DFT results

- Na6LaLuAs4 (space group C2/m): OFR2 (remark: doubtful: it includes the strain energy of another functional's geometry) excess enthalpy over a mechanical mixture of P-3m1 Na3LaAs2 and P-3m1 Na3LuAs2 10.25 meV atom⁻¹
- NiTi2O5 (space group Cmcm), (001) surface, 14.8 Å film: LDA+U (remark: doubtful: it includes the strain energy of another functional's geometry) surface energy 1.82 J/m2
- Ti3NiGe2Si2 (space group Pm), Mn substitutional on Ni, 1/4 substitution: DFT-HSE06 energy of substitution 0.37 eV
- BeCd2SeTe2 (space group I-4m2), (100) slab, 8.5 Å thick: rev-vdW-DF2 electron affinity 4.04 eV
- Fe4CoPt2Ni (space group P4mm): MACE-MPA-0 (machine-learned potential) (remark: without LO-TO splitting) ω_max(Γ) 237 1/cm
- Ta2MoCo9 (space group P-3m1), (0001) surface, 18.6 Å film: DFT-HSE06 calculated bandgap energy 0.00 eV
- Hf2NbCN2 (space group I4mm), (110) slab, 4.5 Å thick: r2SCAN+D3(BJ)-ATM+SOC (remark: doubtful: it includes the strain energy of another functional's geometry) surface energy 1.88 J/m2
- WMoSSe3 (space group Pmc21), 2D slab, thickness 1 layer: r2SCAN+D3(BJ) (remark: doubtful) electron affinity 4.04 eV
- ScIn2N3 (space group Immm), (010) slab, 7.0 Å thick: DFT-PBEsol electron affinity 3.64 eV
- W4C3 (space group I4/mmm): DFT-PBEsol average DOS within approximately ±0.4 eV of the Fermi level 0.396 states/eV per atom
- Fe5As (space group Cmmm), (010) slab, 17.8 Å thick: DFT-r2SCAN average DOS within approximately ±0.2 eV of the Fermi level 0.705 states/eV per atom, spin polarisation near the Fermi level -44.10 %, largest atomic spin magnetic moment 3.115 μB
- Ba3WO6 (space group C2/m), H substitutional on O (3-fold site), 1/24 substitution: DFT-PBEsol energy of substitution 4.41 eV
- ZrNi2Si2 (space group I4/mmm), Sn substitutional on Si, 1/10 substitution: DFT-PBEsol energy of substitution 1.97 eV
- PdNiGe (space group P4/nmm), neutral Pd-on-Ni antisite, 24-atom cell, from the pure elements: DFT-HSE06 (remark: doubtful: it includes the strain energy of another functional's geometry) ΔE_f -0.10 eV
- Ba2TlPCl2 (space group P-6m2), (11-20) slab, 4.4 Å thick: PBE0@PBE calculated bandgap energy 1.83 eV
- Mg7In2 (space group P-31m), (10-10) slab, 9.5 Å thick: DFT-HSE06 average DOS within approximately ±0.2 eV of the Fermi level 0.346 states/eV per atom
- W6Mo3Cr3C2N10 (space group Cm): PET-OMat-S (machine-learned potential) G_Hill 204.5 GPa, aggregate Young's modulus Y (VRH) 512.8 GPa, highest Γ-point phonon frequency of the simulation cell 660.8 1/cm, excess enthalpy over a mechanical mixture of P-62m W2MoCrN4 and P-62m W2MoCrC4 -15.47 meV atom⁻¹, Poisson's ratio ν_H in the Hill approximation 0.254, polycrystalline longitudinal elastic wave velocity v_l 7.145 km s⁻¹
- InAl3As2Sb2 (space group R3m): DFT-HSE06 atomic volume 27.5 A^3/atom
- WRh3 (space group P63/mmc): r2SCAN-L average DOS within approximately ±0.4 eV of the Fermi level 0.724 states/eV per atom
- Cd4HgSe5 (space group R3m): DFT (LDA) (remark: doubtful: it includes the strain energy of another functional's geometry) formation enthalpy -0.46 eV atom⁻¹
- BaYIn2 (space group P4/mmm), (110) slab, 11.0 Å thick: DFT-PBEsol average DOS within approximately ±0.2 eV of the Fermi level 0.604 states/eV per atom
- YSeS (space group P1): r2SCAN+D3(BJ)-ATM atomic volume 24.5 A^3/atom
- YbNi4As2 (space group P42/mnm): DFT-PBEsol atomic volume 13.5 A^3/atom
- YAu5 (space group F-43m): r2SCAN+SOC average DOS within approximately ±0.4 eV of the Fermi level 0.477 states/eV per atom
- Ba4P2S (space group I41/amd), N substitutional on P, 1/8 substitution: MS-B86bl (remark: doubtful: it includes the strain energy of another functional's geometry) energy of substitution 2.28 eV
- L21 Ni2CuSb, (110) slab, 6.3 Å thick: DFT-PBEsol surface energy 1.24 J/m2
- SnPtGe (space group F-43m): HSEsol average DOS within approximately ±0.4 eV of the Fermi level 0.333 states/eV per atom
- ordered Mg0.2Cd0.8Se (space group I-4), (100) slab, 4.8 Å thick: DFT-HSE06 surface energy 0.50 J/m2
- Ti2Nb3CN4 (space group P-6m2), neutral vacancy on the C sublattice, 40-atom supercell, elemental reference states: DFT-PBEsol ΔE_f 0.60 eV
- TaWMo3 (space group I4mm), Nb substituting for W, 1 in 5: MS0 average DOS within approximately ±0.4 eV of the Fermi level 0.420 states/eV per atom
- MnSbS2Cl (space group Pnma), (010) slab, 7.5 Å thick: sX-LDA (remark: not the ground state) magnetic moment per atom 1.00 μB per atom
- Y5SiSe5 (space group C2/m), (100) slab, 6.1 Å thick: DFT-PBEsol E_vac − E_F 3.59 eV